Computed values

rev-vdW-DF2//r2SCAN+rVV10 predicts that the reaction Ge (second layer) + Si (top layer) → Ge (top layer) + Si (second layer) (direct exchange between the top two layers; the two bonded atoms swap places directly, with no adatom or vacancy to help) on Cl-covered Si(001)-2×1, strained by +3.0% in its plane (2.51 nm² cell) (remark: not checked against measurements) has an activation barrier of 3.21 eV and a reverse barrier of 2.90 eV.
BEEF-vdW on rev-vdW-DF2 geometries predicts that an ordered monolayer of the phosphonic acid C11H25O3P (R-PO(OH)2 → RPO3H* + H*, R = undecyl, H* on a surface anion) on unmodified HfO2(-111) in the monoclinic phase (1-molecule cell, 2.29 molecules/nm²) (remark: this kind of calculation missed its lab check; such changes were mostly too negative; protons moved, so the layer isn't quite the equation's product) has a change in work function on coating (the step in the vacuum level, with no band bending) of -1.25 eV.
HSE06 (relaxed in HSE06) predicts that substitutional F on the O site in amorphous In-Ga-O (In:Ga = 3:1) (in place of an O atom that had two Ga neighbors at 1.81 and 1.99 Å and one In neighbor at 2.10 Å) (remark: a learned potential made the glass; not checked against measurements; one site in one model; includes a lasting rearrangement of the glass) has a transition level below conduction band (+1/-1) of -0.92 eV.
r2SCAN+rVV10 gives one He atom in vitreous SiO2 (site of lowest insertion energy in one supercell, nearest atom of the unperturbed glass 3.07 Å from its center, tightest contact He–O 3.07 Å, thermal motion neglected) (remark: a learned potential made the glass) a Bader charge of He of 0.00 e, a largest displacement of an atom of the glass of 0.01 Å and a strain energy of the glass of 0.00 eV.
HSE06 on r2SCAN geometries predicts that an O atom (neighbours Ga at 1.82 Å (which has 4 O), Ga at 1.87 Å (4 O), Ga at 1.91 Å (3 O); 2.91 Å from the defect) at an O vacancy (charge +1; the missing O was bonded to 4 Ga; nearest metals Ga at 1.9 Å, Ga at 2.1 Å, Ga at 2.4 Å, Ga at 2.4 Å and Ga at 3.2 Å) in non-crystalline In-Ga oxide of metal composition In:Ga = 1:5 (remark: not checked against measurements; a learned potential made the glass; this form is never the stable one in HSE06) has an isotropic ¹⁷O hyperfine coupling of -84.0 MHz, a principal ¹⁷O hyperfine value (smallest in size) of -74.0 MHz, a principal ¹⁷O hyperfine value (middle in size) of -75.0 MHz and a principal ¹⁷O hyperfine value (largest in size) of -103 MHz.
CCSD(T)//ωB97X-D3(BJ) gives gaseous HfMe2 (name: dimethylhafnium) (remark: not checked against measurements; the spin-orbit correction may lower a closed shell slightly too much) a vertical ionization energy of 6.80 eV, an adiabatic ionization energy of 6.60 eV, a vertical electron affinity of 0.31 eV and an adiabatic electron affinity of 0.39 eV.
rev-vdW-DF2 predicts that Ga(C7H13N)Cl2H(cr) (SMILES code C1CN2CCC1CC2 for C7H13N) (molecular crystal, space group Pbcm, 4 formula units per primitive cell) (remark: this method missed its lab check on differences between like compounds; probably too high, as the crystal has no thermal expansion or disorder) has a sublimation entropy at 298 K and 1 bar of 192 J/(mol K).
RPBE gives the interfacial nitrogen interstitial in coincidence-matched CoSi2(111)/Ti(0001) with the CoSi2 slab terminated by Si (one solute atom per 0.86 nm², with Ti strained -2.2% and -2.2% to fit a 7:12 surface-cell match at 10.9° rotation) (remark: the same calculation in r2SCAN missed its lab check; an idealized interface, with no sites tried inside the Ti; the partner has distorted; the fracture surfaces are metastable; the interface was relaxed in a higher electronic state; the conductor would break within itself first) a Rice-Wang change in the work of separation per solute atom (negative if embrittling) (solute on the Ti fracture surface) of 0.25 eV.
harmonic transition-state theory on r2SCAN+rVV10//rev-vdW-DF2 predicts that the reaction Rh(acac)(CO)2* → Rh(CH3C(O)CHC(CH2)O)(CO)2* + H* on Rh(111) precovered with 23.5 B per nm² (1.57 nm² cell, acac: acetylacetonate) (remark: the same calculation in rev-vdW-DF2 missed its lab check on clean surfaces' barriers; the layer has a lower arrangement that the search missed; the barrier may be too high, as the path starts above the reactants' lowest state; the surface itself rearranges; the search may have missed a lower arrangement of the layer; the slab's lower magnetic state isn't used; may be too fast, as any rise to the separated fragments isn't counted) has a log10 of the reaction probability per collision from the gas (300 °C) of 0.0.
PBE0-D3(BJ) gives gaseous BBr3(C2H4) a dipole moment of 0.28 D, a HOMO energy of -7.97 eV, a computed HOMO-LUMO gap of 6.01 eV, a zero-point energy of 152.0 kJ/mol, a standard entropy at 298 K of 437 J/(mol K) and a harmonic wavenumber of the strongest infrared band of 832 cm-1.
r2SCAN+rVV10 predicts that polar orthorhombic (Pca21) HfO2 with Y on 6.25% of the cation sites and compensating vacancies on 1.56% of the O sites ((111) film, biaxial strain ε = -2%, one quasi-random cation arrangement in a Hf30Y2O63 cell) (remark: not checked against measurements) has a mean static permittivity (at fixed strain) of 20.1, a static permittivity normal to the film (at fixed strain) of 21.1, a mean optical permittivity of 4.68, a static permittivity along the long axis a (at fixed strain) of 17.8, a static permittivity along b (at fixed strain) of 21.1 and a static permittivity along the polar axis c (at fixed strain) of 21.4.
CCSD(T)//ωB97X-D3(BJ) predicts that the gas-phase dissociation PMe2(iPr) → PMe2 + iPr (remark: not checked against measurements) has a bond dissociation energy at 0 K of 2.95 eV.
transition-state theory on r2SCAN+rVV10 predicts that the reaction RuO4 → RuO4* (in which the surface's Si-N bond parts) at a full inhibitor layer of benzotriazole (bound by benzotriazole + NH2* → C6H4N3* + NH3; 3.4 per nm²) on a-Si3N4 slab terminated by NH2 (4.3 nm⁻²) and NH (4.3 nm⁻²) (A = 1.16 nm², P = 10 Pa) (remark: not checked against measurements; a structure isn't fully relaxed; from a constrained structure, not a true saddle; its edge-sharing tetrahedra may be unusually reactive; one patch of a glass that a learned potential made; the slab has a lower form; with estimated vibrations) has a log10 of the prefactor of the reaction from the adsorbed state in s⁻¹ (250 °C) of 12.3 and a log10 of the rate constant of the reaction from the adsorbed state in s⁻¹ (250 °C) of -20.7.
ωB97M-V//ωB97X-D3(BJ) gives the gas-phase dissociation Ir(acac)(chd)⁺ → Ir(acac)⁺ + chd (acac: acetylacetonato, chd: 1,3-cyclohexadiene) (remark: not checked against measurements) a dissociation energy at 0 K of 4.15 eV.
rev-vdW-DF2 predicts that the CH2C(O)CH2O/Cu(111) adsorption system has a shortest bond from adsorbate C to surface Cu of 2.22 Å, a shortest bond from adsorbate O to surface Cu of 1.99 Å, a longest C-H bond length within the adsorbate of 1.10 Å, a longest C-C bond length within the adsorbate of 1.52 Å and a longest C-O bond length within the adsorbate of 1.43 Å.
PBEsol (partly with r2SCAN force constants) + T-matrix and Boltzmann transport predicts that P on O's site in α-Al2O3 (R-3c) (charge +5, P relaxed off the site, like an interstitial beside a vacancy, no free-carrier scattering, 1e20 defects/cm³, averaged over directions) (remark: the same calculation in r2SCAN missed its lab check on dopants that give free carriers; the defect's scattering is probably a little low) has a lattice thermal conductivity at 200 K of 33.4 W/(m K), a lattice thermal conductivity at 400 K of 17.2 W/(m K) and a lattice thermal conductivity at 600 K of 12.4 W/(m K).
DD-RSH-CAM predicts that Bi_In in zincblende indium arsenide (remark: spin-orbit coupling matters here, and is left out; a charge may not be stable; a lower state may be missing; this method missed its lab check) has a transition level above valence band (+2/+1) of 0.21 eV and a transition level below conduction band (+2/+1) of 0.32 eV.
optB88-vdW//rev-vdW-DF2 gives CH3CH* → CH2CH* + H* on Ir(211) (remark: the same calculation in rev-vdW-DF2 missed its lab check) an activation barrier from the adsorbed reactant of 0.34 eV.
r2SCAN predicts that hydrogen interstitial (H_i) in amorphous Ga-Zn oxide with Ga:Zn = 5:1 (+1 charge, hydroxyl H on an O linked to Ga at 2.03, 2.10 Å and Zn at 2.36 Å, next O at 1.89 Å from H) (remark: a learned potential made the glass; this method's wavenumbers just missed their lab check) has a harmonic O-H stretch wavenumber of 3432 cm-1, a O-H bond length of 0.981 Å and a Bader charge of H of 0.60 e.
r2SCAN predicts that an O atom (bonded to 3 In and 1 Ga; 2.86 Å from the defect) at an O vacancy (charge 0; the missing O was bonded to 4 In; nearest metals In at 1.7 Å, In at 2.3 Å, In at 2.6 Å, In at 2.7 Å and Ga at 3.4 Å) in amorphous 10:1:1 indium-gallium-zinc oxide (remark: not checked against measurements; a learned potential made the glass; it may ionize in a larger cell; with the core hole its sign may differ) has an initial-state O 1s binding-energy shift (relative to its element's mean in the defect-free film) of 0.02 eV and an initial-state O 1s binding-energy shift (relative to the same atom without the defect) of 0.21 eV.
TASK predicts that an O vacancy near the interface of amorphous Al2O3 on amorphous In3GaZn2O8 (6.7 Å into the amorphous In3GaZn2O8 from interface 2, at a site bonded to 4 In) (remark: one site in one model; shallow levels aren't counted; the defect moves or rebonds away from this site; a lower structure may be missing) has a stable charge with the Fermi level at the VBM of amorphous In3GaZn2O8 of 2 e and a stable charge with the Fermi level at the CBM of amorphous In3GaZn2O8 of 0.00 e.
PBEsol gives the band of the Si-H stretch of SiH bonded to three Si (one mode per cell) at the reacting site after the step Si-H* + SiMe3Cl → Si-SiMe3* + HCl on H/Si(100)-(2×1) at 1 ML coverage (one H on each dimerized Si) (A_cell = 1.2 nm²) (remark: the product may have lower forms) a harmonic wavenumber of 2101 cm-1.
r2SCAN + transition-state theory with a kT/h prefactor gives a regular Si-N bond near the interface of nitrided SiO2 on the polar faces of 4H-SiC (0.3 Å into the amorphous SiO2 from interface 1, the Si face, (0001), of 4H-SiC against nitrided SiO2, total charge 0, reaction: Si-N + H2 → Si-H + H-N) (remark: one path at one site in one model; more than one step, with one saddle converged; not checked against measurements) a log10 of the zero-point-corrected forward rate per second (at 125 °C) of -12.4, a log10 of the zero-point-corrected forward rate per second (at 400 °C) of -1.8, a log10 of the zero-point-corrected reverse rate per second (at 125 °C) of -1.1 and a log10 of the zero-point-corrected reverse rate per second (at 400 °C) of 4.8.
r2SCAN+rVV10 predicts that initially bare MgO(100), after replacing 2.8 O per nm² by 2 Cl each (1.41 nm² cell) (remark: a rebuilt layer, which a real surface needn't reach; from a provisional projection) has a mean Cl-Mg ICOHP (added Cl bonded to 2 Mg) of -1.43 eV and a mean Cl-Mg bond order ICOBI (added Cl bonded to 2 Mg) of 0.19.
r2SCAN gives titanium-doped HfO2 in the polar Pca2_1 phase, Ti on 6.25% of cation sites (polar-phase (111) in-plane lattice, ε_∥ = -3%, this phase in its lowest-energy epitaxial orientation, single quasirandom Hf30Ti2O64 supercell) (remark: not checked against measurements) an energy relative to the polar Pca21 film of -1.0 meV per formula unit.
RPBE-D3//r2SCAN+rVV10 predicts that N2 on hydroxylated h-La2O3(0001) (10.0 OH/nm²) (not dissociated, surface concentration 0.83E14 cm-2) (remark: not checked against measurements; one of several forms of this termination; the surface is metastable, as it has a lower form) has an adsorption energy (negative if bound) of -0.15 eV.
PBEsol predicts that polar orthorhombic (Pca21) HfO2 with Mg on 3.12% of the cation sites and compensating vacancies on 1.56% of the O sites (polar-phase (111) in-plane lattice, ε_∥ = +1%, this phase in its lowest-energy epitaxial orientation, single quasirandom Hf31MgO63 supercell) (remark: not checked against measurements) has a computed band gap (counting any defect levels) of 3.76 eV.
transition-state theory on ωB97M-V//PBE0-D3(BJ) with Lindemann falloff predicts that the gas-phase reaction CH3CH(CH3)CHC(CH3)CH3 → Hdmpd + H2 (Hdmpd: 2,4-dimethyl-1,3-pentadiene) (remark: this method missed its lab check on main-group rates) has a log10 of the rate constant in s⁻¹ (300 °C, in 100 Pa of N2) of -12.2.
optB88-vdW//PBE0-D3(BJ) predicts that the gas-phase reaction AlH2(MeCp) → AlH + MeCpH (MeCpH: 1-methylcyclopentadiene) (remark: the same calculation in ωB97M-V missed its lab check on main-group barriers; the saddle lies below the separated products; a bond opens before this saddle, over an unknown barrier) has an activation enthalpy at 298 K (one step) of 188.3 kJ/mol.
PBEsol ΔSCF on r2SCAN geometries gives an O atom (bonded to 1 W at 1.92 Å and 2 Zr at 2.09 Å; 1.7 Å into the orthorhombic Hf0.5Zr0.5O2 from the electrode's outer plane that the polarization points towards) in a stack of orthorhombic-phase Hf0.5Zr0.5O2 layer contacted on both sides by W(001), with oxygen added at 6.0 atoms nm⁻² (remark: atoms' shifts narrowly missed their lab check; one small model of the interface; the stack has a lower, rebuilt form; the oxide's binding energies are probably too high) a core-level O 1s binding energy (from the Fermi level, calibrated to one measured line) of 530.54 eV.
ωB97M-V//ωB97X-D3(BJ) gives the gas-phase dissociation TiEtCl⁺ → TiCl + C2H5⁺ (remark: not checked against measurements) a dissociation energy at 0 K of 3.73 eV.
PBE0-D3(BJ)//ωB97X-D3(BJ) predicts that gaseous CH2=C=CH2 (name: allene) has a vertical ionization energy of 10.04 eV and an adiabatic ionization energy of 9.40 eV.